## K2CaGeO4 (space group I-4)
PBEsol results
calculated VBM–CBM gap: 3.42 eV

## Tl4BiSb3 (space group I4/mmm)
LDA results
volume per atom: 28.3 Å³/atom

## AgAu3In8 (space group Pm-3m)
PBEsol results
bulk modulus: 65 GPa

## ordered SnS0.25Te0.75 (space group C2/m), with the lattice vectors of Pb4STe3
HSE06 results
calculated smallest direct gap: 0.413 eV

## CdSnPAs (space group I2_12_12_1)
N12 results
formation enthalpy: -0.09 eV atom⁻¹

## TiNbPtAl5 (space group Pmm2)
PBEsol results
volume per atom: 15.5 Å³/atom

## ZnHg2S3 (space group Cc)
PET-OMat-S (machine-learned potential) results
remark: without LO-TO splitting
highest optical phonon frequency at Γ: 290 cm⁻¹

## ScZrN (space group P-6m2)
r²SCAN+SOC results
N(E) within ~0.2 eV of E_F: 0.332 states/eV per atom

## Sr2AgAl (space group Fm-3m)
PBEsol results
bulk modulus: 33 GPa

## ScSb3Se6 (space group R3m)
PET-OMat-S+D3(BJ) (machine-learned potential) results
lowest ω_opt(Γ) (< 0 if imaginary): 20.20 cm⁻¹

## Ba2AgMg (space group Amm2)
r2SCAN results
bulk modulus: 17 GPa

## Ti2NbMg (space group P4/mmm), with the lattice vectors of Ti2NbIn
PBEsol results
basal-plane resistivity scaling figure of merit (ρ_0λ): 9.359 10⁻¹⁶ Ω m²
product of resistivity and electron mean free path along the c direction: 10.96 10⁻¹⁶ Ω m²

## BiInO2S (space group P4mm)
BEEF-vdW results
VRH shear modulus G: 20.72 GPa
Hill-averaged Young's modulus: 57.16 GPa
elastic modulus C11: 134.5 GPa
elastic modulus C12: 76.22 GPa
elastic modulus C13: 45.08 GPa

## RbLi2ScP2 (space group P-3m1)
MACE-MPA-0 (machine-learned potential) results
volume per atom: 21.4 Å³/atom

## ScSi2TaO8 (space group I-4)
PBEsol results
lowest ω_opt(Γ) (< 0 if imaginary): 194.9 cm⁻¹
mean clamped-ion dielectric constant: 4.777
lattice thermal conductivity at room temperature, averaged over x, y and z: 10.96 W/m-K
phonon thermal conductivity perpendicular to the c-axis at room temperature: 12.60 W/m-K
c-axis component of the lattice thermal conductivity tensor at room temperature: 7.688 W/m-K
mean phonon thermal conductivity κ_ph at room temperature, excluding phonon-isotope scattering: 10.98 W/m-K

## ScNbIn (space group I4mm)
PBEsol results
lowest ω_opt(Γ) (< 0 if imaginary): 159.7 cm⁻¹

## YInSc2Al2N6 (space group Cm), +1.5% shear strain between [001] and [010]
DD-RSH-CAM results
calculated smallest direct gap: 2.908 eV

## MgMnNi4Au2N2 (space group I4/mmm)
r²SCAN+rVV10 results
remark: not the ground state
formation enthalpy: -0.31 eV atom⁻¹

## KLiS (space group P4/nmm)
r2SCAN results
formation enthalpy: -1.44 eV atom⁻¹

## MnWF6 (space group R-3)
HSE06 results
remark: doubtful
calculated VBM–CBM gap: 1.95 eV

## Mg2NiN2 (space group C2/m), -1.5% biaxial strain in the (001) plane
r2SCAN results
volume per atom: 11.8 Å³/atom

## Mg2CdZnS4 (space group Cm)
HSE06 results
calculated VBM–CBM gap: 3.41 eV

## MgSnGe2O4 (space group I4mm)
rVV10 results
formation enthalpy: -1.56 eV atom⁻¹

## Sc4S4TeSe (space group C2/m)
HSE06 results
volume per atom: 24.0 Å³/atom